Simulation summary

Ge2CO6 (C222) was studied in HSE06@PBE, where its calculated direct band gap equals 5.168 eV. Within PBE, Ga2ScLuO6 (P-3m1) is found to have a calculated direct band gap of 2.870 eV. Within LDA (VWN), a 2D sheet of sodium tetrachlorobismuthate (+4% in-plane biaxial strain) is found to have a calculated direct band gap of 2.735 eV. Within HSE06@PBE, CdSnSi2O6 (C2/c) (+2.4% biaxial strain in the (001) plane, other dimensions held) is found to have a calculated direct band gap of 3.974 eV. Pb3F5I (Cmc2_1) (pressurized to 4.5 GPa) was studied in HSE06, where its calculated direct band gap equals 4.504 eV. W2MoO9 (P-3m1) was studied in PBE, where its calculated direct band gap equals 0.536 eV. Within GLLB-SC, inverse spinel magnesium gallium oxide (Imma) (-1.6% uniaxial strain parallel to [010]) is found to have a calculated direct band gap of 5.209 eV. Within PBEsol, Al2GaAs3 (Imm2) (-1.2% uniaxial strain parallel to [100]) is found to have a calculated direct band gap of 1.329 eV. wurtzite Si0.5Ge0.5 was studied in r2SCAN, where its calculated direct band gap equals 0.781 eV. Within PBE0@PBE, Rb3K3Au2O2 (P-4m2) is found to have a calculated direct band gap of 2.255 eV. GaAl2P2As (P3m1) was studied in HSE06@PBE, where its calculated direct band gap equals 2.302 eV. Al2YLuO6 (R32) (pressurized to 1.5 GPa) was studied in HSE06@PBE, where its calculated direct band gap equals 7.268 eV. lanthanum yttriate (P3m1) (-2.4% (11-20) biaxial strain) was studied in GW (G₀W₀@PBE), where its calculated direct band gap equals 5.790 eV. Within B3LYP, BiVLi2O6 (R3) is found to have a calculated direct band gap of 2.792 eV. Sn2CdSrO6 (R3) was studied in r2SCAN, where its calculated direct band gap equals 2.422 eV. Within HSE06@PBE, NbTaLi2O6 (R-3) is found to have a calculated direct band gap of 4.944 eV. AgCu3O2 (Cmce) (+2% biaxial strain in the (001) plane) was studied in PBE0, where its calculated direct band gap equals 2.633 eV. CsCu3S2 (P-3m1) (-4.5% uniaxial strain along [1-100], other dimensions held) was studied in WC, where its calculated direct band gap equals 1.605 eV. indium orthovanadate (I4_1/a) (+1.5% uniaxial strain parallel to [110]) was studied in HSE06, where its calculated direct band gap equals 3.112 eV. Within PBE+D3(BJ), orthorhombic SiS2 (Ibam) (-2.25% uniaxial strain along [010], other dimensions held) is found to have a calculated direct band gap of 2.948 eV. Within PBEsol, lithium metatitanate (Immm) (+2.25% shear deformation between [001] and [100]) is found to have a calculated direct band gap of 2.394 eV. Li8SiGeO8 (Amm2) (+1.6% uniaxial strain along [010], other dimensions held) was studied in PBEsol, where its calculated direct band gap equals 4.431 eV. Within HSE06, a 2D sheet of HfSSe (uniaxially strained by +1.6% along a shortest lattice vector) is found to have a calculated direct band gap of 1.637 eV. ordered Sr0.2Ca0.8S (R-3m) (lattice parameters set to SrCd4S5 values) was studied in PBEsol, where its calculated direct band gap equals 2.632 eV.